Simulation summary

Si(111), with one H on each top Si atom, etch step (*Si)SiCl3 + HF(g) + H2O(g) → *SiH + H2O(g) + SiCl3F(g) (HF breaking the last Si-Si back bond, with H2O as the proton's relay), 1.15 nm² cell by r2SCAN+rVV10 (remark: the saddle covers only a later part of the step) => Si-F separation at the saddle point (bond formed in the reaction) 1.62 Å, O-H separation at the saddle point (bond formed in the reaction) 1.00 Å, Si-H separation at the saddle point (bond formed in the reaction) 2.14 Å, r(F-H) at the TS, bond broken 2.56 Å, r(O-H) at the TS, bond broken 1.07 Å, Si-Si distance at the transition state, a bond that the reaction breaks 3.11 Å
α-quartz SiO2(0001) with 9.7 OH per nm², all in geminal Si(OH)2 pairs, etch step (*O)2SiF2 + HF(g) + HF(g) → (*O)SiF3 + *OH + HF(g) (HF breaking the Si-O back bond, with a second HF as the proton's relay), A = 1.44 nm² per surface cell by r2SCAN+rVV10 (remark: the saddle covers only a later part of the step) => Si-F separation at the saddle point (bond formed in the reaction) 1.69 Å, F-H separation at the saddle point (bond formed in the reaction) 0.94 Å, O-H separation at the saddle point (bond formed in the reaction) 1.02 Å, F-H distance at the transition state, a bond that the reaction breaks, shorter of two 1.63 Å, F-H interatomic distance at the saddle point, longer of two bonds the reaction breaks 2.87 Å, r(Si-O) at the TS, bond broken 1.89 Å